Compound, Case, Method, Remark, ⁶⁷Zn quadrupole coupling constant (C_Q) [MHz], Electric-field-gradient (EFG) asymmetry η
amorphous InGaZnO4, "Zn atom (bonded to 4 O; 3.14 Å from the defect) at interstitial H (charge -1; as a hydroxyl; nearest metals Ga at 2.4 Å, In at 2.5 Å, In at 2.7 Å, In at 2.9 Å and In at 3.1 Å)", r²SCAN, "such values missed their lab check; a learned potential made the glass; metals trap two of the electrons, and in HSE06 such forms are almost never as stable as charge +1; includes a lasting rearrangement of the glass", 30.0, 0.67